{"compound": "zincblende GaAs", "system": "arsenic–gallium divacancy (VAs–VGa), charge -2, atom: As with 3 Ga at 2.41 to 2.42 Å, 2.2 Å from the defect", "method": "HSE06 ΔSCF on r2SCAN geometries", "remark": "such values missed their lab check; one k-point can split like atoms by about 0.3 eV", "core-level As 3d binding-energy shift (relative to the perfect crystal) [eV]": -1.21}
{"compound": "amorphous indium gallium zinc oxide with an atomic ratio of In:Ga:Zn = 2:1:1", "system": "O atom (neighbours Ga at 1.84 Å (which has 4 O), Zn at 1.94 Å (3 O), In at 2.10 Å (6 O); 2.87 Å from the defect) at interstitial H (charge -1; as H on metal; nearest metals Zn at 1.6 Å, Zn at 1.7 Å, In at 2.6 Å, Ga at 2.9 Å and Zn at 3.2 Å)", "method": "HSE06 on r2SCAN geometries", "remark": "such values missed their lab check; a learned potential made the glass; usually not the lowest form at this charge; includes a lasting rearrangement of the glass; the sign means little, as η is near 1", "quadrupole coupling C_Q of ¹⁷O [MHz]": 4.44, "field-gradient asymmetry η": 0.95}
{"compound": "OH-terminated α-cristobalite SiO2(101) bearing 4.9 single Si–OH groups per square nanometer", "system": "C atom (in C6H17HfN2; bonded to 3 H and N; 3.2 Å above the adsorbate-free surface's top heavy atom) of the adsorbed product of the step O-Hf(NEtMe)3* + H2 → O-HfH(NEtMe)2* + HNEtMe (earlier: Hf(NEtMe)4 binds at O-H and loses NEtMe as HNEtMe), surface concentration Γ = 0.61 nm⁻²", "method": "r2SCAN ΔSCF on r2SCAN+rVV10 geometries", "remark": "its lab check passed, but had no case like this; the product may have lower forms", "core-level C 1s binding energy (from the vacuum level of the adsorbate-free surface, calibrated to one measured line) [eV]": 291.19}
{"compound": "bare Co(0001) slab", "system": "Cl atom (bonded to Mo, and to 2 Co of the surface) of intact adsorbed MoO2Cl2, surface concentration Γ = 1.19 nm⁻²", "method": "r2SCAN on r2SCAN+rVV10 geometries", "remark": "partly dissociated, with a bond stretched by over 18%; at best metastable, as a reacted form is lower", "Bader charge of Cl (ground state) [e]": -0.55, "Bader charge of Cl (with the core hole, counting its charge) [e]": -0.05, "adsorbate's gain of Bader electrons with the core hole (which overstates the charge transfer)": 0.62}
{"compound": "gaseous GaH2(NEtMe)", "system": "name: (ethylmethylamido)dihydridogallium", "method": "B2GP-PLYP-D3(BJ)//ωB97X-D3(BJ)", "vertical ionization energy [eV]": 8.24}
{"compound": "bare CoSi2(111), ending in a Si-Co-Si trilayer", "system": "Cl atom (bonded to Si and Co of the surface) of reacted GeCl4 (split into Cl3Ge (on Co and Si) and Cl (on Co and Si)), coverage 0.91 per nm²", "method": "r2SCAN ΔSCF on r2SCAN+rVV10 geometries", "remark": "its lab check passed, but had no case like this; other products may be lower", "core-level Cl 2p3/2 binding energy (from the Fermi level, calibrated to one measured line) [eV]": 198.81}
{"compound": "Mo(NH3)Cl* → Mo(HCl)(NH2)* on the Mo/N-terminated β-Mo2N(001) surface", "method": "r2SCAN+rVV10//rev-vdW-DF2", "remark": "this method puts whole depositions too far uphill", "reaction energy (each species adsorbed separately) [eV]": 1.73}
{"compound": "Mo(110) with adsorbed MoHOF3", "method": "rev-vdW-DF2", "remark": "some starts fell apart, so it may be short-lived", "Mo-O bond length within the adsorbate [Å]": 2.12}